Task: estimate the r2SCAN+rVV10 result for perovskite-type CaTiO3 with 1 Ca atom and 1 O atom removed from a cell of 8 formula units (most stable arrangement identified, cell fully relaxed at 0 GPa) (remark: not checked against measurements).
Answer: energy relative to 0.875 perovskite CaTiO3 + 0.125 rutile TiO2 317.6 meV per formula unit